Ag₂RbAsS₄ in I4̄2m, no. 121 was studied in r2SCAN meta-GGA, where its formation energy equals -0.5 eV per atom. Within PBE linear response, SnFe₇ in Im3̄m, no. 229 (transition: Curie) is found to have a Curie-Weiss temperature by linear response of 1630 K and a magnon bandwidth by linear response of 774 meV. FeSI in I2₁2₁2₁, no. 24 was studied in r2SCAN meta-GGA, where its calculated band gap equals 0.8 eV. Cu₃CsS₂ in P3̄m1, no. 164 was studied in HSEsol, where its calculated least direct gap equals 2.95 eV, its density equals 3.96 g/cm³ and its energy above competing phases equals -27 meV/atom.